a-InZnO (In:Zn = 1:2), O atom (of a hydroxyl; neighbours Zn at 1.97 Å (which has 4 O), Zn at 2.02 Å (4 O), Zn at 2.14 Å (4 O); H at 0.969 Å; 0.97 Å from the defect) at interstitial H (charge -1; as a hydroxyl; nearest metals Zn at 2.5 Å, Zn at 2.6 Å, Zn at 2.7 Å, Zn at 2.8 Å and Zn at 2.9 Å); LAK ΔSCF on r2SCAN geometries (remark: a learned potential made the glass; it may ionize in a larger cell; metals trap two of the electrons, and in HSE06 such forms are almost never as stable as charge +1; includes a lasting rearrangement of the glass; without the cell's charged background, about 0.2 eV higher per unit of positive charge); O 1s core-level shift (CLS) from the mean O binding energy in the pristine film: 1.84 eV
aminated monoclinic HfO2(001), with 3.8 bridging NH2 and 3.8 bridging OH per nm², O atom (bonded to O, and to Hf of the surface; accepting an H bond from N) of intact adsorbed O3, coverage 0.95 per nm²; r2SCAN ΔSCF on r2SCAN+rVV10 geometries (remark: not checked against measurements; the surface is metastable, as it has a lower form; at best metastable, as a reacted form is lower; a bond of the surface opens); chemical shift ΔEb of the oxygen 1s binding energy relative to oxygen bonded to oxygen in O₃ vapour: -5.94 eV; initial-state term of ΔEB(O 1s) relative to O bonded to O in gaseous O₃: -3.56 eV; ΔBE_final-state(O 1s) relative to O bonded to O in O₃(g): -2.38 eV